Calculations on MnRu2Al5 [I4/mmm] with r²SCAN (remark: doubtful: it includes the strain energy of another functional's geometry) yield an alloy formation enthalpy from the P4/mmm parent compounds Mn3Al5 and Ru3Al5 of 2.102 meV/atom.